{"compound": "rearranged form of bare β-Si3N4(0001)", "system": "one impact of a neutral 25 eV Ar atom, incident along the normal, aimed at a point 0.1 Å from the highest atom, which is N, on a line that passes 0.10 Å from N at the top and 1.47 Å from Si 0.6 Å below the top, slab at 0 K, at the moment of the greatest force on the projectile", "method": "PBEsol on r²SCAN geometries", "remark": "not checked against measurements; one trajectory, not a mean", "potential energy (relative to the slab at rest and the projectile far away) [eV]": 9.12}